1. single silicon atom adsorbed on the Si-terminated (111) facet of TiSi₂ in the C54 structure, top atoms shifted to the lowest form found in the cut's own cell, with a the shortest axis and c the longest: RPBE + transition-state theory with r2SCAN vibrations (remark: the same calculation in r2SCAN missed its lab check on pure metals' adatoms; a lower path may exist; the path runs obliquely to this direction) log10[D_d (cm²/s)] along [-110] at T = 300 °C -7.3, log10(δD_s / cm³ s⁻¹) at 100 °C along [-110], stoichiometric crystal -26.0, log10(δD_s / cm³ s⁻¹) at 300 °C along [-110], stoichiometric crystal -20.3, log10(δD_s / cm³ s⁻¹) at 400 °C along [-110], stoichiometric crystal -18.7
2. cubic ScAl (Pm-3m), Al vacancy defect (VAl): RPBE + transition-state theory with r2SCAN vibrations (remark: the same calculation in r2SCAN missed its lab check on diffusion in compounds) log10 of the defect diffusion coefficient in cm²/s at 300 °C -15.1
3. orthorhombic zirconium disilicide (Cmcm), Zr self-interstitial (Zrᵢ): r2SCAN + transition-state theory with r2SCAN vibrations (remark: this method missed its lab check on diffusion in compounds; a lower path may exist) lg D of the migrating defect in the [010] direction (b axis), D in cm² s⁻¹, 300 °C -37.5
4. atomic Al adsorbed on the Al-terminated (101) surface of Al₃V (Strukturbericht D0_22), non-reconstructed surface, lowest-γ termination: RPBE + transition-state theory with r2SCAN vibrations (remark: the same calculation in r2SCAN missed its lab check on pure metals' adatoms; this ideal face wouldn't be stable in equilibrium) log10[D_d (cm²/s)] along [010] at T = 300 °C -8.6
5. hexagonal tantalum disilicide (P6₂22), Ta_Si–V_Si defect complex: RPBE + transition-state theory with r2SCAN vibrations (remark: the same calculation in r2SCAN missed its lab check on diffusion in compounds) log10 of the defect diffusivity in the basal plane in cm²/s at 300 °C -21.5
6. tetragonal Ru₂Al₃ (I4/mmm), Ru vacancy defect (VRu): r2SCAN + transition-state theory with r2SCAN vibrations (remark: this method missed its lab check on diffusion in compounds; uses lower magnetic states in which it wasn't relaxed) log10 of the defect diffusivity in the basal plane in cm²/s at 300 °C -25.4
7. tetragonal pentamolybdenum trisilicide (I4/mcm), Si_Mo–V_Mo defect complex: RPBE + transition-state theory with r2SCAN vibrations (remark: the same calculation in r2SCAN missed its lab check on diffusion in compounds; a lower path may exist) log10 of the defect diffusivity in the basal plane in cm²/s at 300 °C -34.1
8. the Si adatom on Ni/Si-terminated fluorite NiSi2(110), ideal cut: RPBE + transition-state theory with r2SCAN vibrations (remark: the same calculation in r2SCAN missed its lab check on pure metals' adatoms; this ideal face wouldn't be stable in equilibrium) log10[D_d (cm²/s)] along [-110] at T = 300 °C -7.9
9. Pt2Si (I4/mmm), Pt on Si's site paired with one Si vacancy: r2SCAN + transition-state theory with r2SCAN vibrations (remark: this method missed its lab check on diffusion in compounds; a lower path may exist) log10 of the defect diffusivity in the basal plane in cm²/s at 300 °C -22.6
10. YSi (Cmcm), Y vacancy: PBEsol + transition-state theory with r2SCAN vibrations (remark: the same calculation in r2SCAN missed its lab check on diffusion in compounds) log₁₀ of the defect's own diffusivity parallel to a (cm²/s, not multiplied by defect concentration) at 300 °C -20.3
11. Pd adatom on the Pd/Si-terminated (10-10) surface of Fe₂P-type Pd₂Si, non-reconstructed surface, lowest-γ termination: RPBE + transition-state theory with r2SCAN vibrations (remark: the same calculation in r2SCAN missed its lab check on pure metals' adatoms; the vibrations may not be converged with the k-points; a lower path may exist; the crystal distorts easily, so it may depend on the cell; may be far off, as the crystal is nearly unstable) log10 D of the defect itself, not weighted by its concentration, in cm²/s at 300 °C across [001] -16.0, log10 of the surface mass-transport diffusivity δD (cm³/s) at 100 °C across [001], stoichiometric crystal -33.3, log10 of the surface mass-transport diffusivity δD (cm³/s) at 300 °C across [001], stoichiometric crystal -25.2, log10 of the surface mass-transport diffusivity δD (cm³/s) at 400 °C across [001], stoichiometric crystal -22.9
12. orthorhombic palladium monosilicide (Pnma), Si_Pd–V_Pd defect complex: RPBE + transition-state theory with r2SCAN vibrations (remark: the same calculation in r2SCAN missed its lab check on diffusion in compounds; a lower path may exist) log₁₀ of the defect's own diffusivity parallel to a (cm²/s, not multiplied by defect concentration) at 300 °C -18.0
13. silicon vacancy on the silicon-terminated (110) face of B20-type RhSi, non-reconstructed surface, lowest-γ termination: RPBE + transition-state theory with r2SCAN vibrations (remark: the same calculation in r2SCAN missed its lab check on pure metals' adatoms) log10[D_d (cm²/s)] along [001] at T = 300 °C -15.3, log10(δD_s / cm³ s⁻¹) at 100 °C along [001], stoichiometric crystal -38.7, log10(δD_s / cm³ s⁻¹) at 300 °C along [001], stoichiometric crystal -28.7, log10(δD_s / cm³ s⁻¹) at 400 °C along [001], stoichiometric crystal -25.9
14. orthorhombic Ru₂Si (Pnma), Si vacancy defect (VSi): r2SCAN + transition-state theory with r2SCAN vibrations (remark: this method missed its lab check on diffusion in compounds; its lowest form is Ru vacancy plus Ru on Si's site) log₁₀ of the defect's own diffusivity parallel to a (cm²/s, not multiplied by defect concentration) at 300 °C -25.2
15. Al adatom on Al-terminated θ-CuAl2(110), outermost atoms shifted to the lowest-energy configuration found without enlarging the as-cut cell: PBEsol + transition-state theory with r2SCAN vibrations (remark: the same calculation in r2SCAN missed its lab check on pure metals' adatoms) log10 D of the defect itself, not weighted by its concentration, in cm²/s at 300 °C across [1-11] -6.9, log10 of the surface mass-transport diffusivity δD (cm³/s) at 100 °C across [1-11], stoichiometric crystal -22.1, log10 of the surface mass-transport diffusivity δD (cm³/s) at 300 °C across [1-11], stoichiometric crystal -17.9, log10 of the surface mass-transport diffusivity δD (cm³/s) at 400 °C across [1-11], stoichiometric crystal -16.7
16. tetragonal zirconium trialuminide (I4/mmm), V_AlV_Zr, ZrAl3 prototype, tI16: RPBE + transition-state theory with r2SCAN vibrations (remark: the same calculation in r2SCAN missed its lab check on diffusion in compounds; a lower path may exist) log10 of the defect diffusivity in the basal plane in cm²/s at 300 °C -18.9
17. cubic osmium monosilicide (Pm-3m), Os vacancy defect (VOs): r2SCAN + transition-state theory with r2SCAN vibrations (remark: this method missed its lab check on diffusion in compounds; uses lower magnetic states in which it wasn't relaxed; an unusually small prefactor, for which the harmonic approximation is untested) log10 of the defect diffusion coefficient in cm²/s at 300 °C -43.8
18. rhombohedral Al₅Mo (R-3c), Al self-interstitial (Alᵢ): r2SCAN + transition-state theory with r2SCAN vibrations (remark: this method missed its lab check on diffusion in compounds; a lower path may exist) log10(D_defect,c / cm² s⁻¹) at 300 °C -6.2
19. cubic ruthenium aluminide (Pm-3m), Ru_Al–V_Al defect complex: PBEsol + transition-state theory with r2SCAN vibrations (remark: the same calculation in r2SCAN missed its lab check on diffusion in compounds; its lowest form is Ru vacancy plus 2 × Ru on Al's site; uses lower magnetic states in which it wasn't relaxed) log10 of the defect diffusion coefficient in cm²/s at 300 °C -26.5
20. tetragonal pentatungsten trisilicide (I4/mcm), W self-interstitial (Wᵢ): r2SCAN + transition-state theory with r2SCAN vibrations (remark: this method missed its lab check on diffusion in compounds; its lowest form is W on Si's site plus Si interstitial; a lower path may exist) log10(D_defect,c / cm² s⁻¹) at 300 °C -23.2
21. adatom of silicon on the Si-terminated (111) facet of RuSi in the CsCl structure, non-reconstructed surface, lowest-γ termination: RPBE + transition-state theory with r2SCAN vibrations (remark: the same calculation in r2SCAN missed its lab check on pure metals' adatoms; this ideal face wouldn't be stable in equilibrium) log10 of the defect diffusivity in cm²/s at 300 °C -9.0
22. Al3Nb (I4/mmm), Al-Nb divacancy, D022 structure: PBEsol + transition-state theory with r2SCAN vibrations (remark: the same calculation in r2SCAN missed its lab check on diffusion in compounds; a lower path may exist) log10 of the defect diffusivity in the basal plane in cm²/s at 300 °C -23.8
23. IrSi (Pnma), interstitial Ir: RPBE + transition-state theory with r2SCAN vibrations (remark: the same calculation in r2SCAN missed its lab check on diffusion in compounds; the perfect crystal would probably distort at 0 K; the crystal distorts easily, so it may depend on the cell) lg D of the migrating defect in the [010] direction (b axis), D in cm² s⁻¹, 300 °C -17.8
24. surface monovacancy on (111)-oriented bcc Mo, unreconstructed: RPBE + transition-state theory with r2SCAN vibrations (remark: the same calculation in r2SCAN missed its lab check on pure metals' adatoms; this ideal face wouldn't be stable in equilibrium) log10 of the defect diffusivity in cm²/s at 300 °C -13.6, log10 of the surface mass-transfer diffusivity δD in cm³/s at 100 °C -35.6, log10 of the surface mass-transfer diffusivity δD in cm³/s at 300 °C -26.3, log10 of the surface mass-transfer diffusivity δD in cm³/s at 400 °C -23.7
25. orthorhombic scandium monosilicide (Cmcm), Si_Sc–V_Sc defect complex: r2SCAN + transition-state theory with r2SCAN vibrations (remark: this method missed its lab check on diffusion in compounds; its lowest form is 2 × Sc vacancy plus Si interstitial; a lower path may exist) log₁₀ of the defect's own diffusivity parallel to a (cm²/s, not multiplied by defect concentration) at 300 °C -17.9
26. Al vacancy on Al-terminated Cmmm Al2Ti(001), minimum-energy unreconstructed termination, axis convention a < b: PBEsol + transition-state theory with r2SCAN vibrations (remark: the same calculation in r2SCAN missed its lab check on pure metals' adatoms; this ideal face wouldn't be stable in equilibrium) log10[D_d (cm²/s)] along [100] at T = 300 °C -5.7, log10(δD_s / cm³ s⁻¹) at 100 °C along [100], stoichiometric crystal -24.0, log10(δD_s / cm³ s⁻¹) at 300 °C along [100], stoichiometric crystal -19.3, log10(δD_s / cm³ s⁻¹) at 400 °C along [100], stoichiometric crystal -18.0
27. Zr adatom on the mixed Si/Zr-terminated ZrSi(001) surface (CrB structure), unreconstructed: RPBE + transition-state theory with r2SCAN vibrations (remark: the same calculation in r2SCAN missed its lab check on pure metals' adatoms; its lowest form is Zr on Si's site plus Si adatom; this ideal face wouldn't be stable in equilibrium) log10 D of the defect itself, not weighted by its concentration, in cm²/s at 300 °C across [100] -20.9, log10 of the surface mass-transport diffusivity δD (cm³/s) at 100 °C across [100], stoichiometric crystal -59.5, log10 of the surface mass-transport diffusivity δD (cm³/s) at 300 °C across [100], stoichiometric crystal -41.3, log10 of the surface mass-transport diffusivity δD (cm³/s) at 400 °C across [100], stoichiometric crystal -36.3
28. OsAl (Pm-3m), Os vacancy: PBEsol + transition-state theory with r2SCAN vibrations (remark: the same calculation in r2SCAN missed its lab check on diffusion in compounds) log10 of the defect diffusion coefficient in cm²/s at 300 °C -28.7
29. Rh vacancy on Rh-terminated Pnma Rh2Si(100), non-reconstructed surface, lowest-γ termination: r2SCAN + transition-state theory with r2SCAN vibrations (remark: this method missed its lab check on pure metals' adatoms; a lower path may exist; a lower form of the defect may exist) log10 D of the defect itself, not weighted by its concentration, in cm²/s at 300 °C across [010] -21.4, log10 of the surface mass-transport diffusivity δD (cm³/s) at 100 °C across [010], stoichiometric crystal -43.7, log10 of the surface mass-transport diffusivity δD (cm³/s) at 300 °C across [010], stoichiometric crystal -31.5, log10 of the surface mass-transport diffusivity δD (cm³/s) at 400 °C across [010], stoichiometric crystal -28.1
30. cubic Al₂Lu (Fd-3m), Lu_Al–V_Al defect complex: r2SCAN + transition-state theory with r2SCAN vibrations (remark: this method missed its lab check on diffusion in compounds) log10 of the defect diffusion coefficient in cm²/s at 300 °C -14.1
31. cubic trimolybdenum silicide (Pm-3n), Mo self-interstitial (Moᵢ): r2SCAN + transition-state theory with r2SCAN vibrations (remark: this method missed its lab check on diffusion in compounds; its lowest form is Mo on Si's site plus Si interstitial) log10 of the defect diffusion coefficient in cm²/s at 300 °C -10.3
32. Ni2Si (Pnma), Ni-Si divacancy: PBEsol + transition-state theory with r2SCAN vibrations (remark: the same calculation in r2SCAN missed its lab check on diffusion in compounds; a lower path may exist) log₁₀ of the defect's own diffusivity parallel to a (cm²/s, not multiplied by defect concentration) at 300 °C -10.8